Simulation summary

PET-MAD-S 1.6 (machine-learned potential) predicts that PdNiAs (P-62m) (+1.2% uniaxial strain along [11-20]) has an energy relative to the unstrained structure of 0.617 meV per atom and a uniaxial stress σ (positive in tension) of 1.209 GPa. MACE-MPA-0 (machine-learned potential) gives Ga3Al3N5As (Cm) (-1% biaxial strain in the (001) plane) an energy relative to the unstrained structure of 2.047 meV per atom and a half-trace of the in-plane stress tensor (compression negative) of -2.587 GPa. RPBE predicts that InSb-I (ε_[111] = -1.6%, uniaxial) has an energy relative to the unstrained structure of 1.718 meV per atom and a uniaxial stress σ (positive in tension) of -0.916 GPa. SevenNet-0 (machine-learned potential) predicts that ordered Co2Hf0.5Zr0.5Si2 (C2/m) (applied [001]–[010] shear of +3.6%) has an energy relative to the unstrained structure of 3.648 meV per atom and a tangential stress of 2.433 GPa. PET-OMat-S (machine-learned potential) predicts that cubic elpasolite Rb2KVF6 (ε_[111] = -3.6%, uniaxial) has an energy relative to the unstrained structure of 2.225 meV per atom and a uniaxial stress σ (positive in tension) of -1.105 GPa. PBEsol gives YSc4InN6 (Cm) (applied [010]–[001] shear of +2.4%) an energy relative to the unstrained structure of 2.894 meV per atom and a tangential stress of 3.235 GPa. PET-OMat-S (machine-learned potential) predicts that Ru5Si3 (Pbam) (+1.6% biaxial strain in the (001) plane, other dimensions held) has an energy relative to the unstrained structure of 9.997 meV per atom and a half-trace of the in-plane stress tensor (compression negative) of 7.219 GPa. PBEsol predicts that SnSeN2S (I-4m2) (ε_[110] = -1%, uniaxial) has an energy relative to the unstrained structure of 0.575 meV per atom and a uniaxial stress σ (positive in tension) of -1.167 GPa. r²SCAN predicts that LaTeCl (P4/nmm) (ε_[110] = -3.6%, uniaxial) has an energy relative to the unstrained structure of 12.66 meV per atom and a uniaxial stress σ (positive in tension) of -4.029 GPa. PBE gives AlAsO4 (P3121) (+1.6% uniaxial strain along [0001]) an energy relative to the unstrained structure of 0.763 meV per atom and a uniaxial stress σ (positive in tension) of 1.131 GPa. SevenNet-0 (machine-learned potential) gives LaLuCO (R3m) (-1.5% uniaxial strain along [0001]) an energy relative to the unstrained structure of 1.420 meV per atom and a uniaxial stress σ (positive in tension) of -1.779 GPa. r²SCAN predicts that InPO4 (Pnma) (-1.2% uniaxial strain along [010]) has an energy relative to the unstrained structure of 0.952 meV per atom and a uniaxial stress σ (positive in tension) of -1.670 GPa.